1. the reactant complex of the gas-phase ligand exchange ScCl3 + Si(CH3)3(N(CH3)2) → Sc(N(CH3)2)Cl2 + SiCl(CH3)3, singlet: PW6B95-D3(BJ)//ωB97X-D3(BJ) (remark: not checked against measurements) H_rel (298 K, separated reactants as zero) -171.1 kJ/mol
2. OH-terminated amorphous SiO2 (4.1 OH nm⁻²), band of the Mo-O stretch of O bonded to Mo (one mode per cell) at the reacting site after the step O-H* + O-MoOCl3* → (O)2MoOCl2* + HCl (earlier: MoOCl4 binds at O-H and loses Cl as HCl), 1.5 nm² per periodic cell: PBEsol (remark: one small patch, and a learned potential made the glass; another conformer than in r2SCAN+rVV10; the product may have lower forms) avg. bond length (stretching bonds) 1.663 Å
3. SiH2I2(ads) → SiH2I(ads) + I(ads) on Si-terminated Mo3Si(110), PF3-precovered at 3.7 nm⁻², slab cell with a surface area of 1.35 nm²: RPBE//rev-vdW-DF2 (remark: not checked against measurements; the layer rearranges into a higher form than its reference, and a lower one may exist) ΔE of reaction with adsorbates at infinite separation -0.94 eV
4. h-BN in P63/mmc, O-for-N substitution next to a Si-for-B substitution (ON–SiB), expt. lattice, Q = -2: r2SCAN (remark: such values missed their lab check, which had only other elements) initial-state ΔBE(B 1s) vs. defect-free crystal (single atom at r = 3.3 Å from defect center) -1.27 eV
5. the gas-phase protolysis TiCpCl3 + HCl → TiCl4 + CpH: r²SCAN-D4//ωB97X-D3(BJ) (remark: the same calculation in ωB97M-V missed its lab check on activation energies) activation enthalpy ΔH‡ at 298 K for the singlet pathway from isolated reactants 113.6 kJ/mol
6. amorphous gallium-zinc oxide (1:5 Ga:Zn), Zn atom (bonded to 4 O; 3.00 Å from the defect) at an O vacancy holding two H (charge 0; as two H on metals; the missing O was bonded to 4 Zn; nearest metals Zn at 2.0 Å, Zn at 2.1 Å, Zn at 2.4 Å, Zn at 2.8 Å and Zn at 2.9 Å): HSE06 on r²SCAN geometries (remark: such values missed their lab check; a learned potential made the glass; includes a lasting rearrangement of the glass; the sign means little, as η is near 1) ⁶⁷Zn quadrupole coupling constant (C_Q) 12.7 MHz
7. one adsorbed Fe atom on an Rh(100) substrate: r²SCAN+rVV10 (remark: this method missed its lab check on barriers; the program warned about an electronic state) Ea for hopping along the fast-diffusion direction 0.933 eV, Ea for exchange with a surface atom 1.357 eV
8. gas-phase ligand exchange Ti(N(CH3)2)2Cl2 + Si2H6 → TiH(N(CH3)2)2Cl + SiH3SiH2Cl: PBE0-D3(BJ)//ωB97X-D3(BJ) (remark: not checked against measurements) heat of reaction ΔH at 298 K 109.2 kJ/mol
9. lone W adatom at a square-microfaceted A step on Zr(0001): r²SCAN+rVV10 (remark: this method missed its lab check on barriers; the search for paths was incomplete; the adatom is metastable, as it's lower once it enters or rearranges the surface; it may sink or react before it hops; a saddle lies slightly off the traced path; the slab's magnetism may be an artefact) upper-terrace diffusion barrier (hopping) 0.258 eV, hopping activation energy along the base of the step 0.994 eV
10. FE Hf0.5Zr0.5O2(111) (Pca2_1) between (111)-oriented platinum plates with no voltage across them, 6 cation planes thick, ordered alloy, fcc Pt strained to fit the film, abrupt single-domain model, polarization counted from cubic fluorite, with 1/2 H added for each outermost cation at its top interface, polarized toward the top interface: PBEsol on r²SCAN+rVV10 geometries (remark: the same calculation in HSE06 missed its lab check; an electrode reconstructed) EC − EF at the interface that the polarisation points away from 2.09 eV, electron Schottky barrier height with polarization pointing toward the interface 1.89 eV, depth of the valence-band maximum below the electrode Fermi level (P away from the interface) 1.93 eV, φBp at the interface where P points from the film into the electrode 2.13 eV
11. hydroxylated (001) surface of anatase TiO2 with 4.7 terminal OH groups per nm², C atom (bonded to 3 H and S) of intact adsorbed MeSH, at a coverage of 0.78/nm²: HSE06 ΔSCF on r²SCAN+rVV10 geometries (remark: not checked against measurements; the real surface's full reconstruction is left out) core-level C 1s binding-energy shift (relative to C bonded to 3 H and S in gaseous MeSH) -0.72 eV
12. amorphous In-Ga-Zn oxide (In:Ga:Zn = 2:1:3), Zn atom (bonded to 4 O at 1.91 to 2.04 Å), defect-free, quenched sample 5: r2SCAN (remark: such values missed their lab check; a learned potential made the glass) ⁶⁷Zn quadrupole coupling constant (C_Q) -19.6 MHz, η (EFG) 0.41